Q: What does ωB97M-V/SMD//B3LYP-D4 with no outer waters give for [Cd(C$_{2}$H$_{3}$O$_{2}$)$_{2}$(H$_{2}$O)$_{3}$]⁰(aq) (distorted octahedral, singlet, ligand bound by 3 carboxyl O; ligand, in any protonation state: acetate)?
A: The q$_{IAO}$(Cd) is 1.55 e, the mean intrinsic atomic orbital charge per acetate ligand is -0.81 e, the IAO group charge averaged over the water ligands is 0.02 e and the q$_{IAO}$(most positive H) is 0.430 e.